{"compound": "wz-AlN:Zn,Si with 8.33% Zn and 8.33% Si as percentages of all cation sites", "system": "(0001) film at -1% biaxial strain, one quasi-random Al40Zn4Si4N48 cell", "method": "PBEsol", "remark": "the same calculation in r2SCAN+rVV10 missed its lab check", "kt2 (electromechanical coupling) [%]": 4.7}
{"compound": "wurtzite AlN alloyed with La at 8.33% of cation sites, with La filling contiguous (0001) planes in turn", "system": "stress-free, Al44La4N48 cell", "method": "LDA", "remark": "the same calculation in r2SCAN+rVV10 missed its lab check", "kt2 (electromechanical coupling) [%]": 8.9}
{"compound": "wurtzite BeO doped with 50% Mg on the cation sites", "system": "stress-free, one quasi-random Be24Mg24O48 cell", "method": "PBEsol", "remark": "not checked against measurements", "kt2 (electromechanical coupling) [%]": 23.2}
{"compound": "layer-ordered wurtzite AlN with Y on 25% of cation sites, all in every second (0001) cation layer", "system": "stress-free, Al36Y12N48 cell", "method": "r2SCAN+rVV10", "remark": "this method missed its lab check", "kt2 (electromechanical coupling) [%]": 7.4}
{"compound": "wz-AlN:Mg,Mo with 6.25% Mg and 2.08% Mo as percentages of all cation sites", "system": "stress-free, one quasi-random Al44Mg3MoN48 cell", "method": "PBEsol", "remark": "the same calculation in r2SCAN+rVV10 missed its lab check", "kt2 (electromechanical coupling) [%]": 9.3}
{"compound": "wz-AlN:Li,Si with 8.33% Li and 16.7% Si as percentages of all cation sites", "system": "stress-free, one quasi-random Al36Si8Li4N48 cell", "method": "r2SCAN+rVV10", "remark": "this method missed its lab check", "kt2 (electromechanical coupling) [%]": 6.0}
{"compound": "wurtzite GaN doped with 16.7% B on the cation sites", "system": "(0001) film at -3% biaxial strain, one quasi-random Ga40B8N48 cell", "method": "r²SCAN", "remark": "not checked against measurements", "kt2 (electromechanical coupling) [%]": 0.2}
{"compound": "wurtzite ZnO with Sr on 16.7% of the cation sites", "system": "stress-free, one quasi-random Zn40Sr8O48 cell", "method": "r²SCAN", "remark": "not checked against measurements", "kt2 (electromechanical coupling) [%]": 10.1}
{"compound": "wurtzite GaN with Gd on 25% of the cation sites", "system": "stress-free, one quasi-random Ga36Gd12N48 cell", "method": "r²SCAN", "remark": "not checked against measurements", "kt2 (electromechanical coupling) [%]": 5.6}
{"compound": "wurtzite AlN with Gd on 8.33% of the cation sites", "system": "(0001) film at +1% biaxial strain, one quasi-random Al44Gd4N48 cell", "method": "r2SCAN+rVV10", "remark": "this method missed its lab check", "kt2 (electromechanical coupling) [%]": 10.1}
{"compound": "wurtzite AlN with B on 8.33% of the cation sites, with the dopants filling adjacent basal planes in turn", "system": "stress-free, Al44B4N48 cell", "method": "LDA", "remark": "the same calculation in r2SCAN+rVV10 missed its lab check", "kt2 (electromechanical coupling) [%]": 7.6}
{"compound": "hexagonal wurtzite GaN with a cation-site Be fraction of 4.17% and an anion-site O fraction of 4.17%", "system": "stress-free, one quasi-random Ga46Be2N46O2 cell", "method": "r2SCAN+rVV10", "remark": "not checked against measurements", "kt2 (electromechanical coupling) [%]": 1.9}
{"compound": "wz-AlN:Zn,V with 16.7% Zn and 8.33% V as percentages of all cation sites", "system": "stress-free, one quasi-random Al36Zn8V4N48 cell", "method": "PBEsol", "remark": "the same calculation in r2SCAN+rVV10 missed its lab check; the gap is narrow, which makes responses unsure", "kt2 (electromechanical coupling) [%]": 5.9}
{"compound": "wurtzite Al0.67Sc0.33N doped with 16.7% B on the cation sites", "system": "stress-free, one quasi-random Al24Sc16B8N48 cell", "method": "LDA", "remark": "the same calculation in r2SCAN+rVV10 missed its lab check", "kt2 (electromechanical coupling) [%]": 21.9}
{"compound": "wurtzite GaN with Ge on 12.5% of the cation sites and compensating vacancies on 4.17% of the cation sites", "system": "stress-free, one quasi-random Ga40Ge6N48 cell", "method": "PBEsol", "remark": "not checked against measurements", "kt2 (electromechanical coupling) [%]": 1.7}
{"compound": "w-Zn0.67Mg0.33O with 4.17% S on the anion sublattice", "system": "stress-free, one quasi-random Zn32Mg16O46S2 cell", "method": "r2SCAN+rVV10", "remark": "not checked against measurements", "kt2 (electromechanical coupling) [%]": 12.9}
{"compound": "wurtzite ZnO with Ti on 2.08% of the cation sites and compensating vacancies on 2.08% of the cation sites", "system": "stress-free, one quasi-random Zn46TiO48 cell", "method": "LDA", "remark": "not checked against measurements", "kt2 (electromechanical coupling) [%]": 7.3}
{"compound": "wurtzite AlN with Mg on 16.7% of the cation sites and Si on 16.7% of the cation sites", "system": "(0001) film at +2% biaxial strain, one quasi-random Al32Mg8Si8N48 cell", "method": "LDA", "remark": "the same calculation in r2SCAN+rVV10 missed its lab check", "kt2 (electromechanical coupling) [%]": 14.0}
{"compound": "wurtzite Al0.75Sc0.25N with germanium substituted on 12.5% of cation sites and a compensating cation-vacancy concentration of 4.17% of cation sites", "system": "stress-free, one quasi-random Al28Sc12Ge6N48 cell", "method": "PBEsol", "remark": "the same calculation in r2SCAN+rVV10 missed its lab check", "kt2 (electromechanical coupling) [%]": 15.5}
{"compound": "wurtzite Al0.75Sc0.25N with compensating vacancies on 2.08% of the cation sites and compensating vacancies on 2.08% of the N sites", "system": "stress-free, one quasi-random Al35Sc12N47 cell", "method": "r²SCAN", "remark": "the same calculation in r2SCAN+rVV10 missed its lab check", "kt2 (electromechanical coupling) [%]": 19.0}
{"compound": "wurtzite Al0.75Sc0.25N with Zn on 4.17% of the cation sites and Si on 4.17% of the cation sites", "system": "stress-free, one quasi-random Al32Sc12Si2Zn2N48 cell", "method": "LDA", "remark": "the same calculation in r2SCAN+rVV10 missed its lab check", "kt2 (electromechanical coupling) [%]": 18.3}
{"compound": "wurtzite Al0.75Sc0.25N with Si on 6.25% of the cation sites and compensating vacancies on 2.08% of the cation sites", "system": "stress-free, one quasi-random Al32Sc12Si3N48 cell", "method": "r²SCAN", "remark": "the same calculation in r2SCAN+rVV10 missed its lab check", "kt2 (electromechanical coupling) [%]": 14.8}
{"compound": "wurtzite AlN doped with 8.33% In on the cation sites", "system": "(0001) film at -1% biaxial strain, one quasi-random Al44In4N48 cell", "method": "r²SCAN", "remark": "the same calculation in r2SCAN+rVV10 missed its lab check", "kt2 (electromechanical coupling) [%]": 4.4}
{"compound": "wz-GaN:Li,P with 8.33% Li and 8.33% P as percentages of all cation sites", "system": "stress-free, one quasi-random Ga40Li4P4N48 cell", "method": "PBEsol", "remark": "not checked against measurements; functionals disagree widely", "kt2 (electromechanical coupling) [%]": 0.6}
{"compound": "hexagonal wurtzite AlN with a cation-site Hf fraction of 8.33% and an anion-site C fraction of 8.33%", "system": "stress-free, one quasi-random Al44Hf4C4N44 cell", "method": "HSE06", "remark": "the same calculation in r2SCAN+rVV10 missed its lab check", "kt2 (electromechanical coupling) [%]": 10.4}
{"compound": "wurtzite AlN with Ca on 8.33% of the cation sites and Hf on 8.33% of the cation sites", "system": "(0001) film at -2% biaxial strain, one quasi-random Al40Ca4Hf4N48 cell", "method": "r2SCAN+rVV10", "remark": "this method missed its lab check", "kt2 (electromechanical coupling) [%]": 4.9}
{"compound": "wurtzite Al0.75Sc0.25N with Ga on 16.7% of the cation sites", "system": "(0001) film at -3% biaxial strain, one quasi-random Al28Sc12Ga8N48 cell", "method": "r²SCAN", "remark": "the same calculation in r2SCAN+rVV10 missed its lab check", "kt2 (electromechanical coupling) [%]": 3.9}
{"compound": "wurtzite GaN with Mg on 8.33% of the cation sites and Ti on 8.33% of the cation sites", "system": "stress-free, one quasi-random Ga40Mg4Ti4N48 cell", "method": "LDA", "remark": "not checked against measurements", "kt2 (electromechanical coupling) [%]": 2.9}
{"compound": "wurtzite Al0.75Sc0.25N doped with 8.33% In on the cation sites", "system": "stress-free, one quasi-random Al32Sc12In4N48 cell", "method": "PBEsol", "remark": "the same calculation in r2SCAN+rVV10 missed its lab check", "kt2 (electromechanical coupling) [%]": 14.9}
{"compound": "w-Al0.75Sc0.25N with 2.08% P on the anion sublattice", "system": "stress-free, one quasi-random Al36Sc12PN47 cell", "method": "r²SCAN", "remark": "the same calculation in r2SCAN+rVV10 missed its lab check", "kt2 (electromechanical coupling) [%]": 14.1}
{"compound": "wurtzite AlN doped with 16.7% La on the cation sites", "system": "(0001) film at 0% biaxial strain, one quasi-random Al40La8N48 cell", "method": "r2SCAN+rVV10", "remark": "this method missed its lab check", "kt2 (electromechanical coupling) [%]": 3.7}
{"compound": "wz-AlN:Ca,Ta with 8.33% Ca and 4.17% Ta as percentages of all cation sites", "system": "stress-free, one quasi-random Al42Ca4Ta2N48 cell", "method": "r2SCAN+rVV10", "remark": "this method missed its lab check", "kt2 (electromechanical coupling) [%]": 9.4}